First-principles data

aqueous reaction of water with the SiO2 model cluster Si(OH)2F-OSiH3 that breaks the Si–O bond, in neat water with 2 additional explicit waters, associative route by DLPNO-CCSD(T)/CBS//B3LYP-D4 plus ωB97M-V/SMD solvation (remark: this method missed its lab check; in ωB97M-V/SMD it lies below a neighboring minimum, so is no barrier from that side) → G_rel of the 2nd TS (H transfer, 25 °C, reference: reactants at infinite separation) 69.4 kJ mol⁻¹, relative Gibbs energy of the third transition state (hydrogen transfer, 25 °C, separated reactants = 0) 68.8 kJ mol⁻¹